Calculated properties

| Formula | System | Method | Remark | Binding energy E_b of the oxygen 1s level with respect to the vacuum level of the surface without adsorbates (calibrated to one measured line) [eV] | Binding energy offset of the oxygen 1s photoemission peak from the substrate's own peak [eV] |
|---|---|---|---|---|---|
| α-cristobalite SiO2(101) with 4.9 single silanols per nm² | surface O atom (bonded to Si, and to La of the adsorbate; level with the adsorbate-free surface's top heavy atom) beside the adsorbed product of the step La-O-H* + HfCl4 → La-O-HfCl3* + HCl (earlier: LaCp3 binds at O-H and loses Cp as CpH, then H2O replaces the grafted group's Cp with OH, releasing CpH (twice)), coverage 0.61 per nm² | PBEsol ΔSCF on r²SCAN+rVV10 geometries | its lab check passed, but had no case like this; the product may have lower forms | 535.99 | -1.95 |